{"formula": "MgAs4", "sg": "P41212", "xc": "r2SCAN + SOC", "remark": "The undoped crystal's own electrons and holes change the coefficient by 10 μV/K or more up to 10¹⁸ per cm³ at 900 K, and the second set's often at heavier doping and lower temperature too. Those values hang on the gap, and on giving electrons and holes the same relaxation time. r2SCAN usually makes a gap too narrow. HSE06 gives these bands a gap of 1.45 eV", "intrinsic Seebeck coefficient along the a axis at 600 K [μV/K]": -34}
{"formula": "Ti5Fe4Ni", "sg": "P4/mmm", "xc": "r2SCAN + SOC", "magnetocrystalline anisotropy energy per unit volume [MJ/m³]": -0.070, "magnetocrystalline anisotropy energy [meV per magnetic atom]": -0.014}
{"formula": "LaGdOs2P2O2", "sg": "P4mm", "xc": "r²SCAN", "principal EFG component Vzz at the La site [×10²¹ V/m²]": 0.00, "principal EFG component Vzz at the Os site [×10²¹ V/m²]": 23.1}
{"formula": "Al2SbAs", "sg": "I-42d", "case": "As_i defect, growth conditions giving the lowest defect formation energy", "xc": "r2SCAN+rVV10 with HSE06 band edges", "formation energy in the +3 charge state with the Fermi level at the valence band maximum [eV]": 2.82}
{"formula": "ZrIrPtCu", "sg": "Pmmm", "xc": "r²SCAN", "principal EFG component Vzz at the Ir site [×10²¹ V/m²]": 18.9, "EFG asymmetry parameter η at the Ir site": 0.72}
{"formula": "Zn4B6O12Te", "sg": "I-43m", "case": "calculated at 300 K", "xc": "r²SCAN", "upper cut-off frequency enclosing 50% of the integrated spectral thermal conductivity κ(ω) [cm^-1]": 52, "upper cut-off frequency enclosing 90% of the integrated spectral thermal conductivity κ(ω) [cm^-1]": 314}
{"formula": "bismuth nickelate", "sg": "R3", "xc": "r²SCAN", "Weiss temperature θW [K]": 91, "experimental value": "BiNiO3 (perovskite, P-1): Curie-Weiss temperature -262 K"}
{"formula": "Sr3IrN3", "sg": "P63/m", "xc": "r²SCAN", "principal EFG component Vzz at the Ir site [×10²¹ V/m²]": -3.86, "EFG asymmetry parameter η at the Ir site": 0.04}
{"formula": "Rb2Cu3Br8", "sg": "P-1", "xc": "r2SCAN+rVV10", "computed direct band gap [eV]": 0.77}
{"formula": "scheelite-type lutetium orthovanadate", "case": "N_O defect, growth conditions giving the lowest defect formation energy", "xc": "r2SCAN with HSE06 band edges", "remark": "further charges may be stable", "formation energy in the +2 charge state with the Fermi level at the valence band maximum [eV]": -0.38}
{"formula": "Ca122", "sg": "I4/mmm", "xc": "r2SCAN + SOC", "Fe orbital moment for magnetization along [1 −1 0] [μB]": 0.068, "Fe orbital magnetic moment (spin quantization axis along c) [μB]": 0.066}
{"formula": "CsHg(CO3)2", "sg": "C2/c", "xc": "r²SCAN", "net magnetic moment μ [μB per atom]": 0.00}
{"formula": "Ti2VIn", "sg": "P4/mmm", "xc": "r²SCAN", "K/μ": 1.93, "transverse elastic wave velocity vt [km/s]": 3.06, "vm [km/s]": 3.41, "Debye temperature [K]": 391}
{"formula": "strontium pyrovanadate", "sg": "C2/m", "case": "W_V defect", "xc": "r2SCAN with HSE06 band edges", "(+1/0) defect level below the bottom of the conduction band [eV]": 0.92}
{"formula": "silver zinc phosphate", "sg": "P2_1/c", "case": "calculated at 300 K", "xc": "r²SCAN", "median mean free path of heat-carrying phonons [nm]": 8.2, "thermal-conductivity-weighted median phonon lifetime [ps]": 4.5}
{"formula": "MgIn2SnAs4", "sg": "I-42m", "xc": "r2SCAN+rVV10 and r2SCAN", "hole-polaron mass m_pol [m₀]": 0.52}